{"compound": "Ag1 Cd1 Cu1 S4 Si1", "space_group": "#7", "method": "an optimally tuned hybrid (PBE-based, with a spin-orbit correction)", "min. direct gap minus Eg (optimally tuned hybrid DFT) [eV]": 0.00}
{"compound": "N16 Zr15", "space_group": "#2", "method": "r2SCAN+rVV10", "bulk modulus B0 [GPa]": 252}
{"compound": "Sn8Ge7IrF48", "space_group": "Fmmm", "method": "r2SCAN0", "remark": "the magnetic order is undecided", "total magnetic moment per atom [μB/atom]": 0.02}
{"compound": "Co1 La6 Pb2", "space_group": "#38", "method": "r2SCAN meta-GGA", "bulk modulus B0 [GPa]": 44}
{"compound": "Ge15 O48 Si1 Zn16", "space_group": "#146", "method": "r2SCANh", "total magnetic moment per atom [μB/atom]": 0.00}
{"compound": "Ga1 N2 Zr4", "space_group": "#63", "system": "(130) slab", "method": "r2SCAN meta-GGA", "remark": "on (130), next to Ga and Zr", "adsorption energy ΔE_ads of H2 dissociated into neighboring fragments, calculated with r2SCAN [eV]": -1.05}
{"compound": "Ga2SiI8", "space_group": "C2/m", "method": "r2SCAN+rVV10", "V/N [Å³ per atom]": 40.5}
{"compound": "I6 K4 Sr1", "space_group": "#167", "system": "(11-20) slab", "method": "r2SCAN+rVV10", "surface energy [J m-2]": 0.16}
{"compound": "Ag18 N6 O18 Rh1 Se5", "space_group": "#1", "system": "(100) slab", "method": "r2SCAN meta-GGA", "surface energy [J m-2]": 0.44}
{"compound": "zinc-blende AlP", "space_group": "F-43m", "method": "derived from HSE06, and from the study of doping limits (r2SCAN, against HSE06's band edges)", "Fermi energy range ΔEF between the two doping limits [eV]": 3.40}
{"compound": "Ni3IrGe4", "space_group": "Pm", "method": "r2SCAN meta-GGA", "mass density [g/cm³]": 9.82, "ΔE vs. competing phases [meV/atom]": 8, "cohesive energy per atom [eV atom⁻¹]": 4.87, "electronic density of states at the Fermi level N(EF) [per eV per atom]": 0.28}
{"compound": "Cu2BeGeTe4", "space_group": "I-42m", "method": "HSE06 hybrid DFT", "computed minimum vertical gap between the valence and conduction bands [eV]": 0.35}
{"compound": "Hg1 La2 O4", "space_group": "#12", "method": "r2SCAN meta-GGA", "E_form [eV atom⁻¹]": -2.82}
{"compound": "Mg1 O24 Pb7 Zr8", "space_group": "#1", "method": "B3LYP", "V/N [Å³ per atom]": 15.0}
{"compound": "Ag2 Ca2 Hg1", "space_group": "#12", "method": "r2SCAN+rVV10", "bulk modulus B0 [GPa]": 51}
{"compound": "Bi2 O2 Sr2 Te3", "space_group": "#12", "method": "r2SCAN meta-GGA", "shear elastic modulus [GPa]": 16, "Young modulus [GPa]": 40}